Task: estimate the r²SCAN result for wurtzite AlN with Mg on 16.7% of the cation sites and Si on 16.7% of the cation sites ((0001) film at -2% biaxial strain, one quasi-random Al32Mg8Si8N48 cell, uniform polarization reversal through the layered hexagonal structure) (remark: not checked against measurements).
Answer: switching barrier 575.5 meV per formula unit, energy of the reversed state relative to the start, with the dopants left in place 0.8 meV per formula unit and spontaneous polarization (half the charge switched along c) 143.7 μC/cm²

Task: estimate the HSE06 on r²SCAN+rVV10 geometries result for Pca2₁ Hf0.5Zr0.5O2 ((101) film at +2% biaxial strain, one quasi-random Hf16Zr16O64 cell, uniform polarization reversal through the tetragonal structure) (remark: not checked against measurements; the tetragonal structure is distorted).
Answer: switching barrier 42.3 meV per formula unit

Task: estimate the r²SCAN+rVV10 result for wurtzite AlN co-doped with B (4.17% of cation sites) and Y (4.17% of cation sites) (stress-free, one quasi-random Al44B2Y2N48 cell, uniform polarization reversal through the layered hexagonal structure) (remark: not checked against measurements).
Answer: switching barrier 262.0 meV per formula unit and energy of the reversed state relative to the start, with the dopants left in place -7.0 meV per formula unit

Q: What does LDA give for Al,Ta-codoped polar orthorhombic HfO2 (Pca2₁) with 6.25% Al and 6.25% Ta on the cation sites ((001) film at 0% biaxial strain, one quasi-random Hf28Al2Ta2O64 cell, uniform polarization reversal through the tetragonal structure) (remark: not checked against measurements; the tetragonal structure is distorted)?
A: The switching barrier is 60.2 meV per formula unit, the energy of the reversed state relative to the start, with the dopants left in place is 2.4 meV per formula unit and the spontaneous polarization (half the charge switched along c) is 52.8 μC/cm².

Task: estimate the HSE06 on r²SCAN+rVV10 geometries result for Ce-alloyed polar Pca2₁ ZrO2 with Ce on 12.5% of cation sites ((111) film at +2% biaxial strain, one quasi-random Zr28Ce4O64 cell, uniform polarization reversal with the polar and spacer layers swapping roles) (remark: not checked against measurements).
Answer: switching barrier 15.6 meV per formula unit

Q: What does r²SCAN+rVV10 give for Sr,Nb-codoped polar orthorhombic HfO2 (Pca2₁) with 6.25% Sr and 12.5% Nb on the cation sites (stress-free, one quasi-random Hf26Nb4Sr2O64 cell, uniform polarization reversal through the tetragonal structure) (remark: not checked against measurements; the tetragonal structure is distorted)?
A: The switching barrier is 49.4 meV per formula unit, the energy of the reversed state relative to the start, with the dopants left in place is -20.2 meV per formula unit and the spontaneous polarization (half the charge switched along c) is 51.3 μC/cm².

Task: estimate the PBEsol result for polar orthorhombic (Pca21) ZrO2 with Er on 6.25% of the cation sites and compensating vacancies on 1.56% of the O sites ((111) film at +2% biaxial strain, one quasi-random Zr30Er2O63 cell, lowest unconstrained path found for polarization reversal in 32 formula units) (remark: not checked against measurements).
Answer: switching barrier 10.6 meV per formula unit

Q: What does PBEsol give for wurtzite GaN with Mg on 4.17% of the cation sites and Sn on 4.17% of the cation sites (stress-free, one quasi-random Ga44Mg2Sn2N48 cell, lowest unconstrained path found for polarization reversal in 48 formula units) (remark: not checked against measurements)?
A: The switching barrier is 106.6 meV per formula unit.

Task: estimate the HSE06 on r²SCAN+rVV10 geometries result for polar orthorhombic (Pca21) ZrO2 with uncompensated vacancies on 1.56% of the O sites ((001) film at +2% biaxial strain, Zr32O63 cell, lowest unconstrained path found for polarization reversal in 32 formula units) (remark: not checked against measurements; the path passes a structure below both polar states; a path that begins at a vacancy wasn't tried).
Answer: switching barrier 6.6 meV per formula unit

Q: What does r²SCAN give for polar orthorhombic (Pca21) HfO2 with Al on 12.5% of the cation sites and compensating vacancies on 3.12% of the O sites ((111) film at 0% biaxial strain, one quasi-random Hf28Al4O62 cell, uniform polarization reversal with the polar and spacer layers swapping roles) (remark: not checked against measurements; a more distorted form of the stress-free polar phase is lower; another path to the same state is lower)?
A: The switching barrier is 17.3 meV per formula unit.

Q: What does HSE06 on r²SCAN+rVV10 geometries give for polar orthorhombic (Pca21) ZrO2 with Y on 6.25% of the cation sites and W on 3.12% of the cation sites (stress-free, one quasi-random Zr29Y2WO64 cell, lowest unconstrained path found for polarization reversal in 32 formula units) (remark: not checked against measurements)?
A: The switching barrier is 18.3 meV per formula unit.

Q: What does r²SCAN+rVV10 give for polar orthorhombic (Pca21) HfO2 with Mg on 6.25% of the cation sites and compensating vacancies on 3.12% of the O sites ((111) film at 0% biaxial strain, one quasi-random Hf30Mg2O62 cell, uniform polarization reversal with the polar and spacer layers swapping roles) (remark: not checked against measurements; the band's highest image may be no saddle; another path to the same state is lower)?
A: The switching barrier is 93.5 meV per formula unit.

Q: What does r²SCAN give for La,Ta-codoped polar orthorhombic Hf0.5Zr0.5O2 (Pca2₁) with 6.25% La and 6.25% Ta on the cation sites ((001) film at +2% biaxial strain, one quasi-random Hf14Zr14La2Ta2O64 cell, lowest unconstrained path found for polarization reversal in 32 formula units) (remark: not checked against measurements; the path passes a structure below both polar states; its saddle is one of uniform reversal)?
A: The switching barrier is 1.0 meV per formula unit.

Q: What does r²SCAN give for Sr,Ta-codoped polar orthorhombic HfO2 (Pca2₁) with 3.12% Sr and 6.25% Ta on the cation sites (stress-free, one quasi-random Hf29Ta2SrO64 cell, uniform polarization reversal with oxygen crossing the cation planes, through Pbcm) (remark: not checked against measurements)?
A: The switching barrier is 170.4 meV per formula unit, the energy of the reversed state relative to the start, with the dopants left in place is -0.5 meV per formula unit and the spontaneous polarization (half the charge switched along c) is 69.2 μC/cm².

Task: estimate the r²SCAN+rVV10 result for wurtzite Al0.75Sc0.25N co-doped with Ca (4.17% of cation sites) and Hf (4.17% of cation sites) (stress-free, one quasi-random Al32Sc12Hf2Ca2N48 cell, uniform polarization reversal through the layered hexagonal structure) (remark: not checked against measurements).
Answer: switching barrier 100.9 meV per formula unit, energy of the reversed state relative to the start, with the dopants left in place 19.3 meV per formula unit and spontaneous polarization (half the charge switched along c) 109.7 μC/cm²

Task: estimate the HSE06 on r²SCAN+rVV10 geometries result for Ca,W-codoped polar orthorhombic ZrO2 (Pca2₁) with 6.25% Ca and 6.25% W on the cation sites (stress-free, one quasi-random Zr28Ca2W2O64 cell, uniform polarization reversal with the polar and spacer layers swapping roles) (remark: not checked against measurements).
Answer: switching barrier 23.6 meV per formula unit

Q: What does LDA give for polar orthorhombic (Pca21) HfO2 with Ce on 6.25% of the cation sites ((001) film at +3% biaxial strain, one quasi-random Hf30Ce2O64 cell, lowest unconstrained path found for polarization reversal in 32 formula units) (remark: not checked against measurements; the path passes a structure below both polar states; its saddle is one of uniform reversal)?
A: The switching barrier is 12.0 meV per formula unit.

Task: estimate the HSE06 on r²SCAN+rVV10 geometries result for wurtzite AlN with Ca on 16.7% of the cation sites and Si on 16.7% of the cation sites ((0001) film at +3% biaxial strain, one quasi-random Al32Ca8Si8N48 cell, lowest unconstrained path found for polarization reversal in 48 formula units) (remark: not checked against measurements).
Answer: switching barrier 56.7 meV per formula unit

Task: estimate the HSE06 on r²SCAN+rVV10 geometries result for vacancy-compensated Nd-doped Pca2₁ ZrO2, Nd on 6.25% of cation sites and vacancies on 1.56% of O sites ((111) film at +2% biaxial strain, one quasi-random Zr30Nd2O63 cell, uniform polarization reversal with oxygen crossing the cation planes, through Pbcm) (remark: not checked against measurements).
Answer: switching barrier 165.8 meV per formula unit

Q: What does PBEsol give for vacancy-compensated Tm-doped Pca2₁ Hf0.5Zr0.5O2, Tm on 6.25% of cation sites and vacancies on 1.56% of O sites (stress-free, one quasi-random Hf15Zr15Tm2O63 cell, uniform polarization reversal with oxygen crossing the cation planes, through Pbcm) (remark: not checked against measurements)?
A: The switching barrier is 150.6 meV per formula unit, the energy of the reversed state relative to the start, with the dopants left in place is 3.1 meV per formula unit and the spontaneous polarization (half the charge switched along c) is 66.3 μC/cm².

Q: What does LDA give for vacancy-compensated Sr-doped Pca2₁ Hf0.5Zr0.5O2, Sr on 6.25% of cation sites and vacancies on 3.12% of O sites ((111) film at 0% biaxial strain, one quasi-random Hf15Zr15Sr2O62 cell, uniform polarization reversal with oxygen crossing the cation planes, through Pbcm) (remark: not checked against measurements)?
A: The switching barrier is 134.2 meV per formula unit, the energy of the reversed state relative to the start, with the dopants left in place is 0.4 meV per formula unit and the spontaneous polarization (half the charge switched along c) is 62.5 μC/cm².

Q: What does r²SCAN+rVV10 give for vacancy-compensated Eu-doped Pca2₁ Hf0.5Zr0.5O2, Eu on 6.25% of cation sites and vacancies on 1.56% of O sites (stress-free, one quasi-random Hf15Zr15Eu2O63 cell, uniform polarization reversal with oxygen crossing the cation planes, through Pbcm) (remark: not checked against measurements)?
A: The switching barrier is 140.9 meV per formula unit, the energy of the reversed state relative to the start, with the dopants left in place is 4.2 meV per formula unit and the spontaneous polarization (half the charge switched along c) is 65.9 μC/cm².

Q: What does PBEsol give for wurtzite GaN co-doped with Mg (8.33% of cation sites) and Si (8.33% of cation sites) ((0001) film at -2% biaxial strain, one quasi-random Ga40Mg4Si4N48 cell, uniform polarization reversal through the layered hexagonal structure) (remark: not checked against measurements)?
A: The switching barrier is 620.3 meV per formula unit, the energy of the reversed state relative to the start, with the dopants left in place is 2.2 meV per formula unit and the spontaneous polarization (half the charge switched along c) is 142.9 μC/cm².

Q: What does HSE06 on r²SCAN+rVV10 geometries give for vacancy-compensated La-doped Pca2₁ Hf0.75Zr0.25O2, La on 6.25% of cation sites and vacancies on 1.56% of O sites (stress-free, one quasi-random Hf23Zr7La2O63 cell, lowest unconstrained path found for polarization reversal in 32 formula units) (remark: not checked against measurements)?
A: The switching barrier is 54.2 meV per formula unit.